Simulation summary

formula, space group, theory, result
Mg2SrNaF7, "Imma, #74", r²SCAN+SOC, magnitude of the valence-band spin splitting 0.00 meV; valence-band linear Rashba/Dresselhaus spin-splitting coefficient 0.00 eV Å; energy separation of the spin-split conduction bands 0.00 meV; linear spin-splitting coefficient of the conduction band 0.00 eV Å
MgLa2BaO5, "Immm, #71", r²SCAN+SOC, magnitude of the valence-band spin splitting 0.00 meV; valence-band linear Rashba/Dresselhaus spin-splitting coefficient 0.00 eV Å; energy separation of the spin-split conduction bands 0.00 meV; linear spin-splitting coefficient of the conduction band 0.00 eV Å
Na2Ba4Mo2O11, Amm2, r²SCAN+SOC, magnitude of the valence-band spin splitting 0.00 meV; valence-band linear Rashba/Dresselhaus spin-splitting coefficient 0.05 eV Å; energy separation of the spin-split conduction bands 5 meV; linear spin-splitting coefficient of the conduction band 0.08 eV Å
C8H6ClNO3, "P4_3, #78", r²SCAN+SOC, magnitude of the valence-band spin splitting 0.00 meV; energy separation of the spin-split conduction bands 0.00 meV
C7H8CuIN2O, "P-1, #2", r²SCAN+SOC, magnitude of the valence-band spin splitting 0.00 meV; valence-band linear Rashba/Dresselhaus spin-splitting coefficient 0.00 eV Å; energy separation of the spin-split conduction bands 0.00 meV; linear spin-splitting coefficient of the conduction band 0.00 eV Å
ScZnKCl6, "P-31c, #163", r²SCAN+SOC, magnitude of the valence-band spin splitting 0.00 meV; valence-band linear Rashba/Dresselhaus spin-splitting coefficient 0.00 eV Å; energy separation of the spin-split conduction bands 0.00 meV; linear spin-splitting coefficient of the conduction band 0.00 eV Å
UPb2K2S6, "C2/m, #12", r²SCAN+SOC, magnitude of the valence-band spin splitting 0.00 meV; valence-band linear Rashba/Dresselhaus spin-splitting coefficient 0.00 eV Å; energy separation of the spin-split conduction bands 0.00 meV; linear spin-splitting coefficient of the conduction band 0.00 eV Å
BaAg2GeSe2S2, C2, r²SCAN+SOC, magnitude of the valence-band spin splitting 0.00 meV; valence-band linear Rashba/Dresselhaus spin-splitting coefficient 0.09 eV Å; energy separation of the spin-split conduction bands 0.00 meV; linear spin-splitting coefficient of the conduction band 0.09 eV Å
AcCl3, P63/m, r²SCAN+SOC, magnitude of the valence-band spin splitting 0.00 meV; valence-band linear Rashba/Dresselhaus spin-splitting coefficient 0.00 eV Å; energy separation of the spin-split conduction bands 0.00 meV; linear spin-splitting coefficient of the conduction band 0.00 eV Å
InTl4I5, "I4/m, #87", r²SCAN+SOC, magnitude of the valence-band spin splitting 0.00 meV; valence-band linear Rashba/Dresselhaus spin-splitting coefficient 0.00 eV Å; energy separation of the spin-split conduction bands 0.00 meV; linear spin-splitting coefficient of the conduction band 0.00 eV Å
ZrSrSiO5, "C2/c, #15", r²SCAN+SOC, magnitude of the valence-band spin splitting 0.00 meV; valence-band linear Rashba/Dresselhaus spin-splitting coefficient 0.00 eV Å; energy separation of the spin-split conduction bands 0.00 meV; linear spin-splitting coefficient of the conduction band 0.00 eV Å
Cd2SrBaF8, "I-4, #82", r²SCAN+SOC, magnitude of the valence-band spin splitting 0.00 meV; energy separation of the spin-split conduction bands 0.00 meV
YCd2SbO6, R3, r²SCAN+SOC, magnitude of the valence-band spin splitting 7 meV; valence-band linear Rashba/Dresselhaus spin-splitting coefficient 0.07 eV Å; energy separation of the spin-split conduction bands 0.00 meV
Ag3YSe3, "P-31m, #162", r²SCAN+SOC, magnitude of the valence-band spin splitting 0.00 meV; valence-band linear Rashba/Dresselhaus spin-splitting coefficient 0.00 eV Å; energy separation of the spin-split conduction bands 0.00 meV; linear spin-splitting coefficient of the conduction band 0.00 eV Å
BaYAgSe3, P21/m, r²SCAN+SOC, magnitude of the valence-band spin splitting 0.00 meV; valence-band linear Rashba/Dresselhaus spin-splitting coefficient 0.00 eV Å; energy separation of the spin-split conduction bands 0.00 meV; linear spin-splitting coefficient of the conduction band 0.00 eV Å
Cu2BiRbCl6, "R-3, #148", r²SCAN+SOC, magnitude of the valence-band spin splitting 0.00 meV; valence-band linear Rashba/Dresselhaus spin-splitting coefficient 0.00 eV Å; energy separation of the spin-split conduction bands 0.00 meV; linear spin-splitting coefficient of the conduction band 0.00 eV Å